Computed values

Compound  Space group  System  Theory  Remark  Result  observed
ReMoS4  Amm2  -  HSE06+D3(BJ)  -  lowest Γ-point phonon frequency excluding acoustic modes (imaginary reported as negative) 137.5 1/cm  -
AlB2P2Sb  P3m1  -  DFT (PBEsol)  -  lowest Γ-point phonon frequency excluding acoustic modes (imaginary reported as negative) 92.52 1/cm  -
monoclinic CsRb₂NbSe₃Te  Cm  +3% uniaxial strain along [010]  r2SCAN meta-GGA  -  lowest Γ-point phonon frequency excluding acoustic modes (imaginary reported as negative) 26.97 1/cm  -
orthorhombic TiWPtAl₃  Amm2  -  DFT (PBEsol)  -  lowest Γ-point phonon frequency excluding acoustic modes (imaginary reported as negative) 113.7 1/cm; electron-phonon coupling strength λ 0.222; mean free path of electrons at 300 K 8.054 nm  -
tetragonal TaAgCu₂  P4/mmm  -  DFT (PBEsol)  -  lowest Γ-point phonon frequency excluding acoustic modes (imaginary reported as negative) 94.50 1/cm; ρph(300 K) in the ab plane 19.23 μΩ-cm; e-ph resistivity at 300 K (I ∥ c) 41.20 μΩ-cm; electron-phonon coupling strength λ 0.677; mean free path of electrons at 300 K 4.234 nm  -
rhombohedral CoSnF₆  R3̄  -  HSE06 hybrid DFT  -  lowest Γ-point phonon frequency excluding acoustic modes (imaginary reported as negative) 86.07 1/cm  -
tetragonal Pt₂Pd₃  I4/mmm  -  r2SCAN meta-GGA  -  lowest Γ-point phonon frequency excluding acoustic modes (imaginary reported as negative) 64.25 1/cm  -
SeF4  P21  -  rVV10  -  lowest Γ-point phonon frequency excluding acoustic modes (imaginary reported as negative) 31.87 1/cm  -
tetragonal Pd₂InHf  P4/mmm  -  r2SCAN meta-GGA  -  lowest Γ-point phonon frequency excluding acoustic modes (imaginary reported as negative) 84.37 1/cm  -
NbPt6Sn  P4/mmm  -  DFT (PBEsol)  -  lowest Γ-point phonon frequency excluding acoustic modes (imaginary reported as negative) 60.13 1/cm; ρph(300 K) in the ab plane 74.86 μΩ-cm; e-ph resistivity at 300 K (I ∥ c) 64.17 μΩ-cm; electron-phonon coupling strength λ 0.528; mean free path of electrons at 300 K 3.128 nm  -
trigonal LuZr₃In₂  P3̄m1  on the lattice of HfZr3In2  PET-OMat-S (machine-learned potential)  -  lowest Γ-point phonon frequency excluding acoustic modes (imaginary reported as negative) 65.00 1/cm  -
tetragonal CaAu₂As₂  I4/mmm  -  MACE-MPA-0 (machine-learned potential)  doubtful: it relaxed to a cell whose proportions differ from the given one's by over 8%  lowest Γ-point phonon frequency excluding acoustic modes (imaginary reported as negative) -30.69 1/cm  -
BaCaPF  P4/nmm  -  SevenNet-l3i5+D3(BJ) (machine-learned potential)  -  lowest Γ-point phonon frequency excluding acoustic modes (imaginary reported as negative) 43.34 1/cm  -
cubic Mg₃ZrAu₄  Im3̄m  -  DFT (PBEsol)  -  lowest Γ-point phonon frequency excluding acoustic modes (imaginary reported as negative) 16.36 1/cm  -
cubic MgZrIrIn  F4̄3m  -  HSE06 hybrid DFT  -  lowest Γ-point phonon frequency excluding acoustic modes (imaginary reported as negative) 131.4 1/cm  -
monoclinic BaPdO₃  C2/m  -  r2SCAN+D3(BJ)-ATM  -  lowest Γ-point phonon frequency excluding acoustic modes (imaginary reported as negative) 47.47 1/cm; mean high-frequency relative permittivity 5.396; n∞ (orientational average) 2.323  -
tetragonal Co₄Al₃Ge  P4/mmm  -  HSE06 hybrid DFT  doubtful  lowest Γ-point phonon frequency excluding acoustic modes (imaginary reported as negative) 99.98 1/cm  -
monoclinic NaLiH₄O₂BrI  Pm  at 4 GPa  DFT (PBEsol)  -  lowest Γ-point phonon frequency excluding acoustic modes (imaginary reported as negative) 72.84 1/cm; mean high-frequency relative permittivity 3.236; n∞ (orientational average) 1.799  -
brookite TiO2  Pbca  -1.6% uniaxial strain along [001]  r2SCAN+D3(BJ)-ATM  -  lowest Γ-point phonon frequency excluding acoustic modes (imaginary reported as negative) 123.3 1/cm; mean high-frequency relative permittivity 6.395; n∞ (orientational average) 2.529  unstrained TiO2 (brookite, Pbca): refractive index = 2.586 (at 589 nm, single value listed); unstrained TiO2 (rutile, P42/mnm): electronic permittivity = 7.37 (weighted mean over directions)
NiPtCu8  P4/m  -0.8% biaxial strain in the (001) plane  r2SCAN meta-GGA  -  lowest Γ-point phonon frequency excluding acoustic modes (imaginary reported as negative) 116.0 1/cm  -
foordite tin niobate  -  -3.6% uniaxial strain along [100], other dimensions held  r2SCAN meta-GGA  -  lowest Γ-point phonon frequency excluding acoustic modes (imaginary reported as negative) 72.50 1/cm; mean high-frequency relative permittivity 6.391; n∞ (orientational average) 2.528  -
BaSrCa2O2Te2  P3m1  +1.2% biaxial strain in the (0001) plane  r2SCAN meta-GGA  -  lowest Γ-point phonon frequency excluding acoustic modes (imaginary reported as negative) 48.49 1/cm; mean high-frequency relative permittivity 4.227; n∞ (orientational average) 2.056; birefringence n∥ − n⊥ relative to the optic axis -0.021  -
cubic MgTiPtZn  F4̄3m  -  PET-OMat-S (machine-learned potential)  -  lowest Γ-point phonon frequency excluding acoustic modes (imaginary reported as negative) 97.57 1/cm  -
trigonal MgBeZn₄Se₆  P3m1  -  DFT (PBEsol)  -  lowest Γ-point phonon frequency excluding acoustic modes (imaginary reported as negative) 30.17 1/cm; mean high-frequency relative permittivity 6.696; lattice thermal conductivity at 300 K, averaged over x, y and z 10.58 W m⁻¹ K⁻¹; lattice thermal conductivity perpendicular to the c axis at 300 K 11.95 W m⁻¹ K⁻¹; lattice thermal conductivity (κxx + κyy + κzz)/3 at 300 K with one isotope per element 11.02 W m⁻¹ K⁻¹; n∞ (orientational average) 2.588  -